Simulation summary

With HSE06 hybrid DFT, we obtain for neutral Si_Pd (3-fold site) in Ru3PtPd2Si3 (Pm) (supercell size: 36 atoms) (remark: doubtful: the cell, or its vacuum, may be too small for this result) a density of states within about 0.4 eV of the Fermi level of 0.403 states/eV per atom.

With r²SCAN+D3(BJ), we obtain for a sheet of CaZnAsCl (R-3m) (1 layer) a formation energy of -1.52 eV per atom.

With r2SCAN meta-GGA, we obtain for CaLaSe2 (P4/mmm) a lattice constant a of 4.263 Å and a lattice constant c of 6.051 Å.

With TM, we obtain for ordered GaP0.4As0.4Sb0.2 (C2) a hole mass (harmonic mean over directions) of 0.174 m_e.

Calculations on a sheet of Pt3S2Te4 with DFT-LDA yield an ionization potential of 4.94 eV.

Calculations on a (001)-oriented film of CaGaAl2 (thickness ≈ 11 Å, indices referred to the ordered cell) with DFT (PBEsol) yield a lattice constant a of 4.106 Å, a lattice constant b of 7.362 Å, a mean distance to the nearest neighbour of 2.668 Å and a height between the outermost atoms of 9.483 Å.

With HSE06 hybrid DFT, we obtain for Se_Bi in Bi2Si3O9 (P63/m) (1/4 substitution) (remark: doubtful: it includes the strain energy of another functional's geometry) a substitution energy of 5.16 eV.

Calculations on a neutral Hf-on-Nb antisite in Hf2Nb2CN3 (P4/mmm) (32-atom cell) with HSE06 hybrid DFT yield a density of states within about 0.4 eV of the Fermi level of 0.327 states/eV per atom.

Calculations on LaScAl4 (F-43m) with DFT (PBEsol) yield a Poisson's ratio (Hill average) of 0.263.

Calculations on an isolated sheet of Mg2SeI2 (R-3m) (number of layers: 1) with optB88-vdW (remark: doubtful: it includes the strain energy of another functional's geometry) yield a formation energy of -1.41 eV per atom.

With r2SCAN meta-GGA, we obtain for the (001) surface of Na2IrO4 (C2/m) (10.4 Å film) a mean distance to the nearest neighbour of 2.029 Å, a distance between the film's outermost nuclei of 8.632 Å and a shortest distance between two atoms of 1.824 Å.

Calculations on a neutral Pb vacancy in PbPdO2 (Imma) (32-atom cell) with DFT (PBEsol) yield a density of states within about 0.4 eV of the Fermi level of 0.333 states/eV per atom.

Calculations on ordered Mg0.75Cd0.25TiN2 (P1) with PET-OMat-S+D3(BJ) (machine-learned potential) yield a bulk modulus of 142 GPa.

Calculations on Zr8GaCo3 (P422) with TM yield a formation energy of -0.28 eV per atom.

With r²SCAN+rVV10, we obtain for O_S in Ag2HgGeS4 (I-42m) (1/16 substitution) a substitution energy of -0.77 eV.

With r²SCAN+rVV10, we obtain for Ba_Ca in CaNi2P2O8 (R-3) (1/4 substitution) a substitution energy of -0.80 eV.

Calculations on SrPd3CuAg (P63/mmc) with r2SCAN meta-GGA yield a density of states within about 0.4 eV of the Fermi level of 0.388 states/eV per atom and an energy of mixing from SrPd3Cu2 and SrPd3Ag2 in the P6/mmm structure of 29.01 meV/atom.

With DFT (PBEsol), we obtain for BaSr2Ag3O6 (C2/m) a density of states within about 0.4 eV of the Fermi level of 0.170 states/eV per atom.

With r2SCAN meta-GGA, we obtain for Cs2Sr2PAs (P4mm) a lattice constant a of 5.423 Å and a lattice constant c of 8.219 Å.

As measured, undoped AgGaSe2 (I-42d) has a band gap of 1.83 eV. With DD-RSH-CAM, we obtain for Re substituting for Ga in chalcopyrite AgGaSe2 (I-42d) (1 in 8) (remark: doubtful) a computed widest gap near the Fermi level of 0.947 eV.

With HSE06 hybrid DFT, we obtain for Cs2LaBiSe4 (P2/m) a formation energy of -1.42 eV per atom.

With HSE06 hybrid DFT, we obtain for As_P in ordered Ga0.25Al0.75P0.75Sb0.25 (R3m) (16.7% As doping) a computed widest gap near the Fermi level of 1.177 eV and a computed gap between filled and empty levels of 1.177 eV.

In the lab, HfO2 (phase not stated) shows an electron affinity of 2.5 eV. Calculations on a (010) slab of OI-HfO2 (5.0 Å slab) with DFT (PBEsol) yield an electron affinity of 3.39 eV.

With r2SCAN meta-GGA, we obtain for LiGaS2 (I-42d) a hole mass (harmonic mean over directions) of 0.624 m_e, a shear modulus (Hill average) of 23.57 GPa, a Young's modulus (Hill average) of 60.89 GPa, an elastic constant C11 of 69.35 GPa, an elastic constant C12 of 30.51 GPa and an elastic constant C13 of 43.05 GPa.